First-principles data

r2SCAN+rVV10 predicts that a ferroelectric Pca2_1 Hf<sub>0.5</sub>Zr<sub>0.5</sub>O<sub>2</sub>(001) film sandwiched between W(110) electrodes under short-circuit conditions (8 cation planes thick, ordered alloy, bcc W strained to fit the film, abrupt single-domain model, polarization counted from cubic fluorite, polarized from bottom to top, with one added O atom between cation planes 7 and 8 from the bottom, one per 79 Å², neutral cell, planes counted from the interface that the polarization points away from) (remark: not checked against measurements) has a cation–anion polar displacement along the film normal in cation plane 2 of 0.30 Å, a cation–anion polar displacement along the film normal in cation plane 3 of 0.31 Å, a cation–anion polar displacement along the film normal in cation plane 4 of 0.32 Å, a cation–anion polar displacement along the film normal in cation plane 5 of 0.32 Å, a cation–anion polar displacement along the film normal in cation plane 6 of 0.33 Å and a cation–anion polar displacement along the film normal in cation plane 7 of 0.33 Å.